Computed values

With r2SCAN, we obtain for C-for-O substitution near the interface of a-SiO2 capping a-InGaZnO4 (model 2) (4.0 angstroms inside the InGaZnO4 (amorphous) from interface 1) (remark: one site in one model; one charge is only metastable; includes a wider rearrangement of the stack; an unsure charge correction; the same calculation in HSE06 missed its lab check) a thermodynamic charge-state transition energy (+4/+3) measured from the valence band top of amorphous InGaZnO4 of 3.61 eV. Calculations on O-deficient site (V_O) with added S close to the a-Al2O3/a-InGaZnO4 interface (0.6 angstroms inside the Al2O3 (amorphous) from interface 1) with r2SCAN (remark: one site in one model; a metastable level in HSE06; includes a wider rearrangement of the stack; the same calculation in HSE06 missed its lab check) yield a thermodynamic charge-state transition energy (+1/0) measured from the valence band top of amorphous InGaZnO4 of 0.76 eV.